Calculated properties

SevenNet-l3i5 (machine-learned potential) run on Nb1 O7 Sr2 Ta1 (Amm2) (remark: doubtful: the cell and its end members may not have kept one structure) finished: alloy formation enthalpy from the Cmcm parent compounds Sr2Ta2O7 and Sr2Nb2O7 = -0.065 meV/atom